Calculated properties

r2SCAN+rVV10 predicts that Zr(BH<sub>4</sub>)<sub>4</sub> (P-43m, No. 215) has a gap slope with pressure of -218 meV/GPa, a theoretical gap slope with log volume of 1.77 eV, a theoretical least direct gap slope with log volume of 2.14 eV and a hydrostatic bulk modulus of 8.1 GPa.